DFT results

cubic Mo (space group Im-3m, No. 229), migration of a substitutional Ti impurity atom into a neighboring V_Mo, jump distance 2.73 Å, fractional displacement (0.5, 0.5, 0.5)
functional: RPBE
remark: not checked against measurements
energy barrier: 1.06 eV

cubic Au (space group Fm-3m, No. 225), migration of a substitutional Si impurity atom into a neighboring V_Au, jump distance 2.92 Å, fractional displacement (0, 0.5, 0.5)
functional: GGA-PBEsol
remark: not checked against measurements; another atom leaves its site on the way
energy barrier: 0.05 eV

W5Si3 (space group I4/mcm), jump of one host W atom into a neighboring W vacancy, 2.87 Å jump with fractional vector 0.15, 0, -0.5, from the 16k W site to an equivalent one
functional: RPBE
remark: not checked against measurements
energy barrier: 3.16 eV

cubic Rh (space group Fm-3m, No. 225), migration of a substitutional Ga impurity atom into a neighboring V_Rh, jump distance 2.69 Å, fractional displacement (0, 0.5, 0.5)
functional: GGA-PBEsol
remark: not checked against measurements
energy barrier: 0.59 eV

cubic Al (space group Fm-3m, No. 225), migration of a substitutional Rh impurity atom into a neighboring V_Al, jump distance 2.83 Å, fractional displacement (0, 0.5, 0.5)
functional: GGA-PBEsol
remark: not checked against measurements
energy barrier: 1.30 eV

Ru (space group P63/mmc), jump of one solute Zr atom into a neighboring Ru vacancy, 2.7 Å jump with fractional vector 1, 1, 0
functional: RPBE
remark: not checked against measurements
energy barrier: 0.83 eV

cubic W (space group Im-3m, No. 229), migration of a substitutional Re impurity atom into a neighboring V_W, jump distance 2.74 Å, fractional displacement (0.5, 0.5, 0.5)
functional: r²SCAN
remark: not checked against measurements
energy barrier: 2.03 eV

trigonal Pt2Al3 (space group P-3m1, No. 164), vacancy-mediated Pt self-diffusion jump, jump distance 4.23 Å, fractional displacement (0.33, 0.67, 0.67)
functional: r²SCAN
remark: not checked against measurements; the jump passes through an intermediate minimum
energy barrier: 2.65 eV

orthorhombic Al6Re (space group Cmcm, No. 63), vacancy-mediated Al self-diffusion jump, hop between symmetry-related 8f Al sites 2.51 Å apart, Δr = (0, -0.26, -0.2) in direct coordinates
functional: r²SCAN
remark: not checked against measurements
energy barrier: 0.70 eV

Ta (space group Im-3m), jump of one solute Fe atom into a neighboring Ta vacancy, 2.86 Å jump with fractional vector 0.5, 0.5, 0.5
functional: RPBE
remark: not checked against measurements
energy barrier: 0.77 eV

VSi2 (space group P6222), jump of one host Si atom into a neighboring Si vacancy, 2.56 Å jump with fractional vector 0.33, 0.65, 0
functional: RPBE
remark: not checked against measurements
energy barrier: 0.50 eV

orthorhombic RhSi (space group Pnma, No. 62), vacancy-mediated Rh self-diffusion jump, jump distance 3.01 Å, fractional displacement (0, -0.5, 0.4)
functional: r²SCAN
remark: not checked against measurements
energy barrier: 3.34 eV

cubic Ag (space group Fm-3m, No. 225), migration of a substitutional Mn impurity atom into a neighboring V_Ag, jump distance 2.9 Å, fractional displacement (0, 0.5, 0.5)
functional: RPBE
remark: not checked against measurements
energy barrier: 0.51 eV

cubic Nb (space group Im-3m, No. 229), migration of a substitutional Cr impurity atom into a neighboring V_Nb, jump distance 2.86 Å, fractional displacement (0.5, 0.5, 0.5)
functional: r²SCAN
remark: not checked against measurements
energy barrier: 0.89 eV

trigonal Cu2Al3 (space group P-3m1, No. 164), vacancy-mediated Cu self-diffusion jump, jump distance 4.1 Å, fractional displacement (1, 1, 0)
functional: r²SCAN
remark: not checked against measurements; the jump passes through an intermediate minimum
energy barrier: 2.05 eV

tetragonal Al3Zr (space group I4/mmm, No. 139), vacancy-mediated Al self-diffusion jump, Al(4c) → Al(4c) jump between equivalent sites, d = 2.83 Å, fractional displacement (-0.5, -0.5, 0), D0_23 structure
functional: RPBE
remark: not checked against measurements
energy barrier: 0.80 eV

trigonal Pd2Al3 (space group P-3m1, No. 164), vacancy-mediated Pd self-diffusion jump, jump distance 2.93 Å, fractional displacement (0.33, 0.67, -0.31)
functional: GGA-PBEsol
remark: not checked against measurements
energy barrier: 2.43 eV

hexagonal Al3Y (space group P63/mmc, No. 194), vacancy-mediated Y self-diffusion jump, jump distance 4.29 Å, fractional displacement (0.33, 0.67, 0.5)
functional: r²SCAN
remark: not checked against measurements; may depend on the cell's size
energy barrier: 4.59 eV

Al3V (space group I4/mmm), jump of one host V atom into a neighboring V vacancy, 3.75 Å jump with fractional vector -1, 0, 0, D022 structure
functional: RPBE
remark: not checked against measurements; not relaxed in its magnetic state
energy barrier: 6.13 eV

tetragonal Mo5Si3 (space group I4/mcm, No. 140), vacancy-mediated Si self-diffusion jump, 3.33 Å jump between equivalent Si(8h) sites, fractional displacement (0.17, -0.17, -0.5)
functional: RPBE
remark: not checked against measurements
energy barrier: 2.76 eV

tetragonal Re2Al (space group I4/mmm, No. 139), vacancy-mediated Re self-diffusion jump, jump distance 3.24 Å, fractional displacement (0, 0, 0.34)
functional: GGA-PBEsol
remark: not checked against measurements
energy barrier: 6.22 eV

orthorhombic LuSi (space group Cmcm, No. 63), vacancy-mediated Si self-diffusion jump, jump distance 4.13 Å, fractional displacement (-1, 0, 0)
functional: r²SCAN
remark: not checked against measurements
energy barrier: 4.27 eV

Os2Al3 (space group I4/mmm), jump of one host Al atom into a neighboring Al vacancy, 2.78 Å jump with fractional vector 0, 0, 0.2, from the 2a Al site to the 4e Al site
functional: r²SCAN
remark: not checked against measurements
energy barrier: 2.19 eV
energy barrier of the reverse jump: 0.82 eV

hexagonal Al5W (space group P6322, No. 182), vacancy-mediated Al self-diffusion jump, initial site 2d (Al), final site 6g (Al), separation 2.74 Å, jump vector (0, -0.33, 0.25) in units of the lattice vectors
functional: r²SCAN
remark: not checked against measurements
energy barrier: 1.09 eV
energy barrier of the reverse jump: 0.66 eV